compound & method & remark & closest Hf(ads)–N(surf) contact [Å] & shortest bond from adsorbate Hf to surface Hf [Å] & closest Cl(ads)–Hf(surf) contact [Å] & closest N(ads)–Hf(surf) contact [Å] & longest Hf-Cl bond length in the adsorbate [Å] & chlorine–hydrogen bond length in the adsorbate [Å] \\
\hline
Hf(HCl)(NH$_{2}$)Cl$_{2}$ adsorbed on the Hf/N termination of HfN(100) & rev-vdW-DF2 & the program warned about an electronic state & 2.10 & 3.08 & 2.62 & 2.28 & 2.83 & 1.31 \\